{"formula": "In4GaAl3Sb8", "sg": "Cm", "xc": "PET-OMAD-S+D3(BJ) (machine-learned potential)", "bulk modulus [GPa]": 50}
{"formula": "Zr₅Ge₃N", "sg": "P6₃/mcm, No. 193", "xc": "HISS", "bulk modulus [GPa]": 164}
{"formula": "Al₅FeMn₄", "sg": "P4/mmm, No. 123", "xc": "MACE-MPA-0 (machine-learned potential)", "bulk modulus [GPa]": 136}
{"formula": "ordered ZnSe₀.₂₅Te₀.₅S₀.₂₅", "sg": "Cm, No. 8", "xc": "PBEsol", "bulk modulus [GPa]": 59}
{"formula": "Y₄N₂S₂Se", "sg": "C2/m, No. 12", "xc": "PBEsol", "bulk modulus [GPa]": 81}
{"formula": "Rh4NiZnIn2", "sg": "P4/mmm", "xc": "PET-OMat-S (machine-learned potential)", "bulk modulus [GPa]": 169}
{"formula": "ordered Ba₁.₅Sr₁.₅Sn₀.₅Ge₀.₅O", "sg": "R3̄m, No. 166", "xc": "MACE-MPA-0 (machine-learned potential)", "bulk modulus [GPa]": 45}
{"formula": "In3P2As", "sg": "Pm", "xc": "PET-OMat-S (machine-learned potential)", "bulk modulus [GPa]": 54}
{"formula": "Ba2YSnO6", "sg": "Fm-3m", "xc": "MACE-MPA-0 (machine-learned potential)", "bulk modulus [GPa]": 108}
{"formula": "Cu₂Pt₃", "sg": "P3̄m1, No. 164", "xc": "MEAM (force field)", "bulk modulus [GPa]": 210}
{"formula": "RhMnTiGe", "sg": "F4̄3m, No. 216", "xc": "PET-OMat-S (machine-learned potential)", "bulk modulus [GPa]": 191}
{"formula": "Pt₂RuNb", "sg": "P4/mmm, No. 123", "xc": "HSE06", "bulk modulus [GPa]": 299}
{"formula": "Ga2BP3", "sg": "P3m1", "xc": "PET-OMat-S (machine-learned potential)", "bulk modulus [GPa]": 94}
{"formula": "AgPt₂Mg₆", "sg": "P3̄m1, No. 164", "xc": "SevenNet-0 (machine-learned potential)", "bulk modulus [GPa]": 75}
{"formula": "Ni₆VSi", "sg": "P4/mmm, No. 123", "xc": "PET-OMat-S (machine-learned potential)", "bulk modulus [GPa]": 212}
{"formula": "Ga2Al2Te3Se3", "sg": "P1", "xc": "PET-OMat-S (machine-learned potential)", "bulk modulus [GPa]": 26}